DFT results

compound; symmetry; functional; computed band gap [eV]
Ir2P3N; P2_1, monoclinic; HSE06 hybrid DFT; 0.97